Simulation summary

vdW-DF-cx predicts that NbWB (space group P21/m) has a DOS within ~0.4 eV of E_F of 0.316 states/eV per atom.